[DFT-PBEsol] monoclinic Ga3AlN4 (space group Pm) (remark: doubtful): hole conductivity effective mass (directional harmonic mean) = 0.575 m₀
[DFT (r2SCAN)] trigonal Cd6S5Se (space group P3m1): hole conductivity effective mass (directional harmonic mean) = 0.450 m₀
[DFT (LDA)] Tl2InI3 (space group Cmmm), at 1.5 GPa (remark: doubtful: the gap is so narrow that the bands may be inverted): hole conductivity effective mass (directional harmonic mean) = 0.224 m₀
[DFT-PBEsol] rhombohedral AlB4N5 (space group R3m), biaxial ε∥ = -1%, (10-10) plane: hole conductivity effective mass (directional harmonic mean) = 0.979 m₀, ΔE vs. the undeformed cell = 3.716 meV per atom, mean biaxial stress (tension positive) = -8.595 GPa
[DFT (LDA)] h-BN (space group P63/mmc), +0.75% uniaxial strain along [0001] (remark: doubtful): hole conductivity effective mass (directional harmonic mean) = 1.108 m₀
[DFT (r2SCAN)] cubic lead hafnium oxide (remark: doubtful): hole conductivity effective mass (directional harmonic mean) = 0.503 m₀
[DFT-PBEsol] Ti4N4SO (space group Cm), +2.25% shear strain between [001] and [010] (remark: doubtful): hole conductivity effective mass (directional harmonic mean) = 3.285 m₀
[WC+SOC] cubic rubidium trifluorozincate, biaxial ε∥ = +1.5%, (111) plane (remark: doubtful): hole conductivity effective mass (directional harmonic mean) = 1.161 m₀
[DFT (r2SCAN)] PtS2, sheet (remark: doubtful): hole conductivity effective mass (directional harmonic mean) = 0.786 m₀
[DFT-PBEsol] LaYHf2O7 (space group Imma), +1% biaxial strain in the (100) plane, other dimensions held: hole conductivity effective mass (directional harmonic mean) = 0.728 m₀, mean biaxial stress (tension positive) = 4.146 GPa
[TPSS] BaCaSn2O6 (space group Amm2): hole conductivity effective mass (directional harmonic mean) = 1.372 m₀
[DFT (r2SCAN)] SnCO4 (space group R-3m) (remark: doubtful): hole conductivity effective mass (directional harmonic mean) = 4.593 m₀